When the reaction Ga(CH3)2* + H* → GaCH3* + CH4(g) (elimination from an adsorbed fragment; the group's CH3 leaves with the other site's H) at the two atoms of one dimer (Ge-Ga(CH3)2 and Ge-H) on otherwise hydrogen-terminated Si(001)-2×1 surface (lateral cell size 2.36 nm²) is calculated with HSE06-D3(BJ)//r2SCAN+rVV10 (remark: its k-points omit Γ, so the gap may be too wide), the calculated thin-slab band gap including surface states before the reaction is 2.42 eV, the position of the slab's highest filled level on the vacuum scale prior to the reaction step is -5.45 eV, the energy of the slab's lowest unoccupied state relative to the vacuum level before reaction is -3.04 eV, the calculated band gap of the thin slab at the transition state (surface states included) is 2.16 eV, the calculated HOMO–LUMO gap of the thin slab after reaction (including surface states, any gaseous by-product removed) is 1.99 eV and the vacuum-referenced highest occupied level of the reacted slab once any volatile product has desorbed is -4.97 eV. We ran r2SCAN+rVV10 on the reaction O-AlBr2* + NH3 → O-AlBr(NH2)* + HBr (co-reactant's ligand exchange; following O-H* + AlBr3 → O-AlBr2* + HBr; the grafted Al is bonded to one O and one OH of the surface) on (101) surface of α-cristobalite SiO2 with 4.9 Q³ silanols per nm² (lateral cell size 1.63 nm²) and found that its calculated thin-slab band gap including surface states before the reaction is 5.88 eV. When the reaction N-H* + N-B(NH2)2* → (N)2B(NH2)* + NH3 (condensation; following N-H* + BCl3 → N-BCl2* + HCl and then N-BCl2* + NH3 → N-BCl(NH2)* + HCl and then N-BCl(NH2)* + NH3 → N-B(NH2)2* + HCl; the grafted B is bonded to one NH of the surface) on β-Si3N4(0001) surface with 6.0 NH2/nm² and 6.0 NH/nm² (lateral cell size 1.50 nm²) is calculated with HSE06-D3(BJ)//r2SCAN+rVV10 (remark: the saddle covers only part of the step), the calculated band gap of the thin slab at the transition state (surface states included) is 3.80 eV. When the etch step (*Ge)3GeCl + F(g) → (*Ge)2GeClF + *Ge• (F• breaking the Ge-Ge back bond) on Ge(111) with a single chlorine atom chemisorbed on each first-layer germanium atom (1.25 nm² slab model) is calculated with HSE06-D3(BJ)//r2SCAN+rVV10 (remark: its k-points omit Γ, so the gap may be too wide), the calculated band gap of the thin slab before the reaction step, including surface states is 1.72 eV, the vacuum-referenced highest occupied eigenvalue of the slab prior to the step is -6.53 eV and the slab LUMO energy vs. vacuum before the reaction step is -4.81 eV. When the etch step (*NH)(*O)SiF2 + HF(g) → (*NH)SiF3 + *OH (HF breaking the Si-O back bond, with a neighbouring group of the surface as the proton's relay; once the site has reacted with 1 HF) on a-Si2N2O slab carrying 1.7 NH2, 3.4 OH and 3.4 NH per nm² of surface (reacting Si with initial Si–F 1.58, 1.60 Å, Si–O 1.62 Å and Si–N 1.68 Å, 1.62 Å bond cleaved, 1.18 nm² supercell) is calculated with HSE06-D3(BJ)//r2SCAN+rVV10 (remark: one patch of a glass that a learned potential made; one site of one small amorphous model; the surface is metastable, as it has a lower form), the calculated band gap of the thin slab before the reaction step, including surface states is 5.14 eV, the vacuum-referenced highest occupied eigenvalue of the slab prior to the step is -6.16 eV and the slab LUMO energy vs. vacuum before the reaction step is -1.03 eV. We ran HSE06-D3(BJ)//r2SCAN+rVV10 on the reaction GeCl3* + H* → GeCl2* + HCl(g) (elimination from an adsorbed fragment; the group's Cl leaves with the other site's H) at the two atoms of one dimer (Si-GeCl3 and Si-H) on otherwise hydrogen-terminated Si(001)-2×1 surface (lateral cell size 2.36 nm²) (remark: its k-points omit Γ, so the gap may be too wide; the path's product lies well above the lowest) and found that its calculated HOMO–LUMO gap of the thin slab after reaction (including surface states, any gaseous by-product removed) is 1.10 eV, its vacuum-referenced highest occupied level of the reacted slab once any volatile product has desorbed is -5.32 eV and its energy of the slab's lowest unoccupied state relative to the vacuum level after reaction and removal of any gas-phase product is -4.22 eV. We ran HSE06-D3(BJ)//r2SCAN+rVV10 on the reaction AlMe2(OiPr) → AlMe(OiPr)* + Me* (dissociative adsorption) on bare α-Al2O3(0001) (lateral cell size 1.37 nm²) and found that its calculated thin-slab band gap including surface states before the reaction is 6.16 eV, its position of the slab's highest filled level on the vacuum scale prior to the reaction step is -7.44 eV, its energy of the slab's lowest unoccupied state relative to the vacuum level before reaction is -1.28 eV and its calculated HOMO–LUMO gap of the thin slab with adsorbed reaction products (including surface states) is 5.88 eV.